DFT results

Formula; Space group; Case; Theory; Remark; Median photon energy of the optical transitions [eV]
Cu2AlGaS4; P2221; 2 + 2 superlattice; hybrid DFT (HSE06); -; 7.453
PbSeS; P21212; periodic 2/2 multilayer; rSCAN; -; 3.632
ordered Zr0.5Hf0.5O2; I41/a; -; DFT-PBEsol; doubtful: a label or description may not fit the structure that was computed; 8.385
ZrSnSi2O8; I-4; periodic 1/1 multilayer; SCAN; -; 10.26
Mg4ZnHgAs4; P3m1; 2 + 2 superlattice; EV93; -; 3.238
aluminum antimonide (AlSb); P42/mnm; -; DFT-PBEsol; -; 3.462
Sc2C3N6; C2/m; -; hybrid DFT (HSE06); -; 7.042
ordered Rb0.5K0.5O; Aem2; periodic 1/1 multilayer; hybrid DFT (HSE06); -; 11.90